| crystal | system | theory | remark | ΔBE(Al 2p3/2) vs. the substrate peak [eV] | initial-state contribution to the substrate-referenced aluminum 2p3/2 binding-energy shift [eV] | ΔBE_final(Al 2p3/2) vs. substrate peak [eV] |
|---|---|---|---|---|---|---|
| am-Al2O3 with a surface F concentration of 7.2 at./nm² | surface Al atom (bonded to F and 2 O, and to Cl of the adsorbate; 1.0 Å below the adsorbate-free surface's top heavy atom) beside intact adsorbed TaCl5, θ = 0.90 nm⁻² | r2SCAN ΔSCF on r2SCAN+rVV10 geometries | its lab check passed, but had no case like this; one small patch, and a learned potential made the glass; the surface is metastable, as it has a lower form; a bond of the surface opens | -0.28 | -0.52 | 0.24 |
| bare (10-10) face of AlN | surface Al atom (bonded to 3 N, and to P of the adsorbate; level with the adsorbate-free surface's top heavy atom) beside intact adsorbed PH3, θ = 1.08 nm⁻² | r2SCAN ΔSCF on r2SCAN+rVV10 geometries | its lab check passed, but had no case like this | 0.39 | 0.32 | 0.07 |
| bare (110) face of RuAl | surface Al atom (bonded to 6 Ru and 3 Al, and to O of the adsorbate; 0.1 Å above the adsorbate-free surface's top heavy atom) beside intact adsorbed COS, θ = 1.00 nm⁻² | r2SCAN ΔSCF on r2SCAN+rVV10 geometries | its lab check passed, but had no case like this; at best metastable, as a reacted form is lower | 0.80 | 0.81 | -0.01 |